Calculated properties

the 180° domain wall on (010) in polar orthorhombic (Pca21) Hf0.500Zr0.500O2, with the tetragonal pattern reversed and the polar layers in register, which is locally Pbca, one random arrangement of 168 sites | LDA on r²SCAN+rVV10 geometries (remark: not checked against measurements) | σDW -32 mJ/m² | mean barrier for the wall to move one step, held flat (with oxygen crossing the cation plane) 247 mJ/m²
(010)-oriented 180° domain boundary in polar orthorhombic HfO2, space group Pca2_1, with the tetragonal pattern reversed and the polar layers shifted by half a cell, strained across the polar axis by 0% along a and -3% along b | r2SCAN (remark: not checked against measurements) | σDW 460.2 mJ/m² | barrier for rigid one-step wall motion, O staying in its cation tetrahedron 370.5 mJ/m² | cross-wall polarization change (O staying in its cation tetrahedron) 114.9 μC cm⁻²
180° polarization domain wall on (11-20) in wurtzite-structure Al0.708Sc0.292N, armchair-type inversion domain boundary, one disorder realization with 240 sites | r²SCAN on r²SCAN+rVV10 geometries (remark: not checked against measurements) | σDW 225 mJ/m² | mean Eb for domain wall motion by one step, wall kept flat 179 mJ/m²
(100)-oriented 180° domain boundary in polar orthorhombic Hf0.5Zr0.5O2, space group Pca2_1, with the tetragonal pattern kept and the polar layers in register, cations ordered in planes that alternate along c, at -3% biaxial strain across the polar axis | HSE06 on r²SCAN+rVV10 geometries (remark: not checked against measurements; the cell's two walls differ) | σDW 265 mJ/m² | barrier for rigid one-step wall motion, O staying in its cation tetrahedron 62.7 mJ/m²